When Ga5Pd6Mn (#65) is calculated with r²SCAN, the Mn 3d electron count per atom (filled states) is 5.4, the manganese 3d band centre (filled states only, Fermi level at zero) is -3.49 eV, the Pd 4d electron count per atom (filled states) is 9.3, the palladium 4d band centre (filled states only, Fermi level at zero) is -3.71 eV, the Ga 4s electron count per atom (filled states) is 1.1 and the gallium 4s band centre (filled states only, Fermi level at zero) is -7.64 eV.
When alpha-potassium bichromate is calculated with r²SCAN, the K 3p electron count per atom (filled states) is 6.0, the occupied K 3p band centre relative to the VBM is -10.54 eV, the Cr 3d electron count per atom (filled states) is 3.9, the occupied Cr 3d band centre relative to the VBM is -3.40 eV, the O 2p electron count per atom (filled states) is 4.7 and the occupied O 2p band centre relative to the VBM is -1.89 eV.
When RbLaF4 (P4/mmm) is calculated with r²SCAN, the Rb 4p electron count per atom (filled states) is 6.0, the occupied Rb 4p band centre relative to the VBM is -6.57 eV, the La 5d electron count per atom (filled states) is 0.9, the occupied La 5d band centre relative to the VBM is -1.77 eV, the La 4f electron count per atom (filled states) is 0.2 and the occupied La 4f band centre relative to the VBM is -0.91 eV.
We ran r²SCAN on AuNaP (#12) and found that its Au 5d electron count per atom (filled states) is 9.6, its gold 5d band centre (filled states only, Fermi level at zero) is -4.67 eV, its P 3p electron count per atom (filled states) is 3.9 and its phosphorus 3p band centre (filled states only, Fermi level at zero) is -3.43 eV.
When Zn2Au8Ni (#12) is calculated with r²SCAN, the Ni 3d electron count per atom (filled states) is 9.0, the nickel 3d band centre (filled states only, Fermi level at zero) is -1.00 eV, the Au 5d electron count per atom (filled states) is 9.8, the gold 5d band centre (filled states only, Fermi level at zero) is -4.66 eV, the Zn 3d electron count per atom (filled states) is 10 and the zinc 3d band centre (filled states only, Fermi level at zero) is -7.80 eV.
When IrLiK2H6 (#164) is calculated with r²SCAN, the K 3p electron count per atom (filled states) is 6.0, the occupied K 3p band centre relative to the VBM is -12.67 eV, the Ir 5d electron count per atom (filled states) is 8.2, the occupied Ir 5d band centre relative to the VBM is -1.06 eV, the H 1s electron count per atom (filled states) is 1.3 and the occupied H 1s band centre relative to the VBM is -2.23 eV.
When ZnRh6Co (#12) is calculated with r²SCAN, the Co 3d electron count per atom (filled states) is 7.6, the cobalt 3d band centre (filled states only, Fermi level at zero) is -2.82 eV, the Rh 4d electron count per atom (filled states) is 8.3, the rhodium 4d band centre (filled states only, Fermi level at zero) is -2.90 eV, the Zn 3d electron count per atom (filled states) is 10 and the zinc 3d band centre (filled states only, Fermi level at zero) is -7.16 eV.
When Ca3Rh4Ge4 (I-43m) is calculated with r²SCAN, the Rh 4d electron count per atom (filled states) is 8.5, the rhodium 4d band centre (filled states only, Fermi level at zero) is -2.91 eV, the Ge 4s electron count per atom (filled states) is 1.5, the germanium 4s band centre (filled states only, Fermi level at zero) is -9.15 eV, the Ge 4p electron count per atom (filled states) is 3.1 and the germanium 4p band centre (filled states only, Fermi level at zero) is -3.28 eV.